Simulation summary

tetragonal P4mm PbZr0.5Ti0.5O3(001) ferroelectric capacitor with Ir(001) electrodes under short-circuit boundary conditions, 17 cation planes thick, ending in (Zr,Ti)O2, ordered alloy, fcc Ir strained to fit the film, abrupt single-domain model, planes counted from the interface that the polarization points away from | r2SCAN+rVV10 (remark: not checked against measurements) | out-of-plane polar cation–anion displacement δz in cation plane 13 0.32 Å | out-of-plane polar cation–anion displacement δz in cation plane 14 0.42 Å | out-of-plane polar cation–anion displacement δz in cation plane 15 0.32 Å | out-of-plane polar cation–anion displacement δz in cation plane 16 0.38 Å | out-of-plane polar cation–anion displacement δz in cation plane 17 0.33 Å
amorphous Ga-Zn oxide (Ga:Zn = 5:1), Ga atom (bonded to 4 O; 2.52 Å from the defect) at interstitial H (charge -1; as a hydroxyl; nearest metals Ga at 2.4 Å, Ga at 2.5 Å, Ga at 2.5 Å, Ga at 2.6 Å and Zn at 2.6 Å) | r2SCAN (remark: not checked against measurements; a learned potential made the glass; metals trap two of the electrons; includes a lasting rearrangement of the glass; without the cell's charged background, about 0.2 eV higher per unit of positive charge; with the core hole its sign may differ) | Ga 1s BE shift (initial state only) vs. mean Ga BE of the defect-free film -0.09 eV | defect-induced initial-state shift in the Ga 1s binding energy of the same atom 0.21 eV